Computed values

Formula & Symmetry & System & Theory & Remark & Result \\
\hline
bare α-Al2O3(0001) & - & F atom (bonded to N; one of 3 alike) of intact adsorbed NF3, coverage 0.73 per nm² & r2SCAN+rVV10 & at best metastable, as a reacted form is lower & interatomic distance between bonded F and N atoms 1.36 Å; height along the surface normal, measured from the adsorbate-free slab's topmost heavy atom 2.9 Å \\
wurtzite GaN & P63mc, #186 & F_i center, defect charge +1, C1 point symmetry & PBEsol at r2SCAN's lattice & - & F–N bond length at the defect 1.513 Å \\
β-Si3N4(0001) with 6.0 F and 6.0 NH per nm² & - & F atom (bonded to N of the surface) of reacted F2 (split into F (on N) and F (on Si)), θ = 0.67 nm⁻² & r2SCAN+rVV10 & other products may be lower & r(F_ads–N_surf) 1.50 Å; height along the surface normal, measured from the adsorbate-free slab's topmost heavy atom -2.7 Å \\
(2×2)-O_hcp/Ru(0001) at θ_O = 0.25 & - & F atom (in FN; bonded to N) of reacted NF3 (split into FN (on Ru) and 2 × F (on Ru)), θ = 0.99 nm⁻² & r2SCAN+rVV10 & other products may be lower & interatomic distance between bonded F and N atoms 1.40 Å; height along the surface normal, measured from the adsorbate-free slab's topmost heavy atom 1.5 Å \\
clean Ir(111) surface & - & F atom (in FN; bonded to N) of reacted NF3 (split into FN (on Ir) and 2 × F (on Ir)), θ = 0.98 nm⁻² & r2SCAN+rVV10 & other products may be lower & interatomic distance between bonded F and N atoms 1.40 Å; height along the surface normal, measured from the adsorbate-free slab's topmost heavy atom 2.7 Å \\